Crystal & Case & Theory & Remark & Surface energy per unit area [J/m2] & experiment \\
\hline
hcp Ag (0001) & 4.7 Å film & LDA & doubtful: it includes the strain energy of another functional's geometry & 1.15 & Ag (Fm-3m): mean surface energy 1.14 J/m² (crystal-vapor) \\